First-principles data

With r²SCAN, we obtain for ZnN2 (C2/m) an average nearest-neighbor distance of 1.589 angstrom, a unit cell dimension a of 2.789 angstrom, a unit-cell parameter b of 4.830 angstrom, an angle between the a and c axes of the conventional cell of 90.06 ° and a mean distance d_avg of the 10 nearest atoms from the Zn site of 2.918 angstrom.

Calculations on trigonal RbGaAsH (P3m1) (fixed RbAlAsH cell) with r²SCAN yield an average nearest-neighbor distance of 2.112 angstrom and a d_avg (Ga site to first-shell neighbours) of 1.631 angstrom.